ScPt12Sn3 in P4/mmm, neutral antisite Sc on the Sn sublattice (Sc_Sn) (site 1 of 2), 32-atom host supercell, chemical potentials taken from the elemental phases / r²SCAN / formation energy E_f -2.95 eV
In5GaSb6 in P2, neutral In vacancy (site 3 of 3), 24-atom cell, from the pure elements / PET-OMat-S (machine-learned potential) / formation energy E_f 2.13 eV
MgZn2S2Se in Cm, neutral vacancy on the Mg sublattice (V_Mg), 36-atom host supercell, chemical potentials taken from the elemental phases / PET-OMat-S (machine-learned potential) / formation energy E_f 5.02 eV
Pt3TeSSe4 in P3m1, neutral vacancy on the S sublattice (V_S), 36-atom host supercell, chemical potentials taken from the elemental phases / PET-OMAD-S (machine-learned potential) (remark: doubtful: it includes the strain energy of another functional's geometry) / formation energy E_f 1.47 eV
V2CrCo in P4/mmm, neutral Cr vacancy, 32-atom cell, from the pure elements / BEEF-vdW (remark: doubtful: it includes the strain energy of another functional's geometry) / formation energy E_f 2.15 eV
ordered In0.25Ga0.75Se, neutral vacancy on the In sublattice (V_In) in a sheet, 32-atom host supercell, chemical potentials taken from the elemental phases / HSE (remark: doubtful: it includes the strain energy of another functional's geometry) / formation energy E_f 2.90 eV
Ti5NbCN5 in P3m1, neutral vacancy on the C sublattice (V_C), 48-atom host supercell, chemical potentials taken from the elemental phases / GGA-PBEsol / formation energy E_f 1.13 eV
HfPt4In in P21/m, neutral interstitial Ar (Ar_i), 24-atom host supercell, chemical potentials taken from the elemental phases / r²SCAN+SOC (remark: doubtful: it includes the strain energy of another functional's geometry) / formation energy E_f 5.91 eV
TiSi4C5 in Cm, neutral antisite C on the Si sublattice (C_Si) (site 4 of 4), 30-atom host supercell, chemical potentials taken from the elemental phases / r²SCAN+rVV10 (remark: doubtful: it includes the strain energy of another functional's geometry) / formation energy E_f 4.18 eV
Ti4ZnInN2 in P-6m2, neutral antisite Ti on the In sublattice (Ti_In), 32-atom host supercell, chemical potentials taken from the elemental phases / r²SCAN / formation energy E_f 0.60 eV
ordered Ta0.25Nb0.75P in P1, neutral vacancy on the P sublattice (V_P) (site 3 of 5), 32-atom host supercell, chemical potentials taken from the elemental phases / r²SCAN+SOC (remark: doubtful: it includes the strain energy of another functional's geometry) / formation energy E_f 4.44 eV
Co7Al in Fm-3m, neutral vacancy on the Al sublattice (V_Al), supercell size: 32 atoms, chemical potential limit: Al-rich / GGA-PBEsol / formation energy E_f 2.83 eV
ScPtIn2 in C2/m, neutral interstitial O (O_i), 32-atom host supercell, chemical potentials taken from the elemental phases / SevenNet-0 (machine-learned potential) (remark: doubtful: it relaxed to a cell whose proportions differ from the given one's by over 8%) / formation energy E_f -2.16 eV
Y3Pd4Ga4 in C2/m, neutral vacancy on the Pd sublattice (V_Pd) (6-fold site), 33-atom host supercell, chemical potentials taken from the elemental phases / PET-OMat-S (machine-learned potential) / formation energy E_f 1.82 eV
Sc5Sn2Sb in I4/mcm, neutral interstitial H (H_i), 32-atom host supercell, chemical potentials taken from the elemental phases / GGA-PBEsol / formation energy E_f -1.14 eV
ordered GaP0.25As0.25Sb0.5 in Amm2, neutral vacancy on the Ga sublattice (V_Ga) (next to 1 As, 1 P and 2 Sb), 32-atom host supercell, chemical potentials taken from the elemental phases / SevenNet-0 (machine-learned potential) / formation energy E_f 1.44 eV
HfRu2FeC in P4/mmm, neutral interstitial N (N_i), 30-atom host supercell, chemical potentials taken from the elemental phases / HSE (remark: doubtful: it includes the strain energy of another functional's geometry) / formation energy E_f 1.20 eV
B2AsP in P-4m2, neutral antisite As on the B sublattice (As_B), 32-atom host supercell, chemical potentials taken from the elemental phases / GGA-PBEsol / formation energy E_f 3.90 eV
Pd2AuSn in P4/mmm, neutral vacancy on the Au sublattice (V_Au), 32-atom host supercell, chemical potentials taken from the elemental phases / GGA-PBEsol / formation energy E_f 0.64 eV
Sc2IrPtIn4 in Amm2, neutral vacancy on the Sc sublattice (V_Sc) (next to 2 Ir), 24-atom host supercell, chemical potentials taken from the elemental phases / GGA-PBEsol / formation energy E_f 2.77 eV
Ga2BN3 in Imm2, neutral vacancy on the N sublattice (V_N) (next to 1 B), 30-atom host supercell, chemical potentials taken from the elemental phases / PET-OMat-S (machine-learned potential) / formation energy E_f 2.40 eV
Sc2C3N6 in C2/m, neutral vacancy on the Sc sublattice (V_Sc), 33-atom host supercell, chemical potentials taken from the elemental phases / r²SCAN / formation energy E_f 10.56 eV
Sc3In2Al3N8 in P2/m, neutral In vacancy (site 2 of 2), 32-atom cell, from the pure elements / HSE (remark: doubtful: it includes the strain energy of another functional's geometry) / formation energy E_f 6.11 eV
AmCl3 (americium(III) chloride) in P63/m, neutral vacancy on the Cl sublattice (V_Cl), supercell size: 24 atoms, chemical potential limit: Cl-rich / r²SCAN (remark: doubtful: it includes the strain energy of another functional's geometry) / formation energy E_f 0.81 eV